Within PBE0, Cs2MgCl4 [I4/mmm] is found to have a formation energy of -2.12 eV per atom. Within DFT-r2SCAN, tetragonal AgHg2GaSe4 [I-42m, #121] is found to have a volume of 27.2 Å³ per atom.